Simulation summary

At the PBEsol level, Co$_{3}$Pt$_{2}$Cu$_{3}$Al$_{8}$ (Pmm2) (+1.2% (001) biaxial strain) shows a d$_{max}$ from Pt to its first coordination shell of 3.068 Å and a perpendicular strain ε$_{⊥}$ along the (001) normal of -1.768 %.